DFT results

## C vacancy with added 3 H near the interface of nitrided SiO2 on the polar faces of 4H-SiC, 3.8 Å into the 4H-SiC from interface 1, the Si face, (0001), of 4H-SiC against nitrided SiO2
HSE06 results
remark: one site in one model; shallow levels aren't counted
favored charge state with the Fermi energy at the 4H-SiC VBM: 3 e
stable charge state at the CBM of 4H-SiC: -1 e

## V_O with extra N near the Al2O3-on-4H-SiC(0001) interface, 0.8 Å into the amorphous Al2O3 from interface 1, the Si face, (0001), of 4H-SiC against Al2O3
TASK results
remark: one site in one model; shallow levels aren't counted; includes a wider rearrangement of the stack
favored charge state with the Fermi energy at the 4H-SiC VBM: 0.00 e
stable charge state at the CBM of 4H-SiC: -1 e